[rev-vdW-DF2] W3SeS5 [Cm]: K_0 = 57 GPa
[PET-MAD-S 1.6 (machine-learned potential)] (100)-oriented Cs2PbF2Cl2 surface [I4/mmm], 4.9 Å thick layer: surface energy per unit area = 0.18 J m⁻²